First-principles data

monoclinic (P21/c) ZrO2 with Al on 3.12% of the cation sites, Gd on 3.12% of the cation sites and compensating vacancies on 1.56% of the O sites, stress-free, one quasi-random Zr30AlGdO63 cell; LDA; mean static permittivity (at fixed strain) 19.5; lowest principal static permittivity (at fixed strain) 16.4; middle principal static permittivity (at fixed strain) 20.4; highest principal static permittivity (at fixed strain) 21.6